First-principles data

compound	space group	functional	specific heat cv at 298 K [J/g·K]
Ba3ZnNb2O9	P-3m1	r2SCAN	0.381
monoclinic silver zinc fluoride Ag2Zn3F8	C2/m	r2SCAN	0.512
trigonal manganese palladium oxide Mn2PdO6	P-31m	r2SCAN+U+rVV10	0.496
Sm2O2Te	I4/mmm	r2SCAN	0.235
monoclinic Ag3S2SbSe2	C2	r2SCAN+rVV10	0.284
orthorhombic potassium copper vanadium sulfide K2CuVS4	Fddd	r2SCAN+rVV10	0.561
tetragonal ThNCl (thorium nitride chloride)	P4/nmm	r2SCAN	0.227
orthorhombic bismuth gold oxide BiAuO3	Pnma	r2SCAN+rVV10	0.222
CsRb3Se2	Pmc21	r2SCAN+rVV10	0.270
rhombohedral AgSTeY	R-3m	r2SCAN+rVV10	0.267
monoclinic FeO8P2Sn	P2_1/m	r2SCAN+U	0.539
cubic barium silver arsenide Ba2AgAs	Fm-3m	r2SCAN+rVV10	0.215
Ba4MgSi2N6	Fddd	r2SCAN	0.350
trigonal O2SSr2TeZn2	P3m1	r2SCAN	0.362
orthorhombic scandium aluminum nitride ScAlN2	Pmc2_1	r2SCAN	0.676
MgZn2S3	Imm2	r2SCAN	0.531
orthorhombic NaClO4	Cmcm	r2SCAN	0.825
orthorhombic cesium neodymium zinc telluride CsNdZnTe3	Cmcm	r2SCAN+rVV10	0.202
Ag2PO3F	C2/c	r2SCAN	0.420
orthorhombic magnesium tantalum nitride Mg2TaN3	Cmc2_1	r2SCAN	0.394
triclinic magnesium indium tungsten oxide Mg2InWO6	P1	r2SCAN+U	0.426
monoclinic palladium niobium oxide PdNb2O6	C2/c	r2SCAN	0.438
Y(CN2)F	Cmcm	r2SCAN	0.590
trigonal HfO6SrTe	P-31c	r2SCAN	0.345